Calculations on CdCuPt2 [P4/mmm] with r²SCAN yield a formation energy of -0.3 eV/atom.
Calculations on aluminum phosphide [P42/mnm] with HSE06 yield a calculated band gap of 2.5 eV. Experiment gives AlP (F-43m) a band gap of 2.52 eV.
Calculations on lithium iron(III) oxide [P-6m2] with r²SCAN+U yield an average volume per atom of 10 Å^3/atom.
Calculations on O8Ra7Sr [P4/mmm] with r²SCAN+rVV10 yield a formation energy of -2.6 eV/atom.
Calculations on Ca2LaPb [P4/mmm] with r²SCAN yield a calculated density of 5.31 g/cm3, an E_coh of 3.15 eV/atom and a N(EF) of 0.84 per eV per atom.
With r²SCAN, we obtain for AsCo6Mn3Sn2 [Immm] a calculated density of 9.08 g/cm3, an energy above the convex hull of competing phases of 5 meV per atom, an E_coh of 4.12 eV/atom and a N(EF) of 0.29 per eV per atom.
With PBE, we obtain for HfK2Se3 [Cmc21] a net magnetic moment μ of 0.0 Bohr magnetons per atom.
With r²SCAN+rVV10, we obtain for CuHgI5K2 [Cc] a calculated minimum direct energy gap of 1.47 eV.
Calculations on Ge2H4Mg3O9 [P31m] with r²SCAN+rVV10 yield a compression modulus of 62 GPa.
Calculations on NaSbSr [P-62m] with PBE yield a formation energy of -0.8 eV/atom.
With r²SCAN, we obtain for ClISnY2 [P2/m] a formation energy of -1.5 eV/atom.
Calculations on CdVF4 [P21/c] with r²SCAN+U (remark: the magnetic order is undecided) yield a maximum local magnetic moment of 2.28 Bohr magnetons, a spontaneous magnetization of 0.42 T and an energy gain of the FM state over the most stable alternative spin configuration of 0.0 meV per magnetic atom.
Calculations on Hf3O32Si8Zr5 [C222] with r²SCAN yield an average volume per atom of 11 Å^3/atom.
Calculations on cesium orthovanadate [Fmm2] (spin-unpolarized) with r²SCAN+U yield a formation energy of -2.2 eV/atom.
Calculations on cubic perovskite cesium cadmium chloride with r²SCAN yield a compression modulus of 36 GPa.
Calculations on CuS2Sc [P1] with r²SCAN yield a calculated density of 3.91 g/cm3, an energy above the convex hull of competing phases of 21 meV per atom and an E_coh of 4.93 eV/atom.
Calculations on Cr2O8TaW [Imm2] with r²SCAN yield a calculated density of 7.70 g/cm3 and an E_coh of 6.35 eV/atom.
Calculations on Hf4AsTe3 [P-6m2] with r²SCAN yield a net magnetic moment μ of 0.0 Bohr magnetons per atom.
With r²SCAN, we obtain for Fe6GaAl [P4/mmm] a net magnetic moment μ of 1.8 Bohr magnetons per atom.
Calculations on Al8Ni4Zr [I4/mmm] with PBEsol, at 300 K with vibrations yield a V(300 K) from PBEsol including phonons of 13.86 Å^3/atom.
With r²SCAN, we obtain for CaCrF4 [I4/mcm] an average volume per atom of 13 Å^3/atom.
Calculations on Br10Cl2N4P4 [P-1] with r²SCAN+D4 yield a formation energy of -0.3 eV/atom.
With r²SCAN, we obtain for InPt2Zr2 [P42/mnm] a formation energy of -1.1 eV/atom.
With r²SCAN+rVV10, we obtain for AcBe2F7 [Cm] a formation energy of -3.9 eV/atom.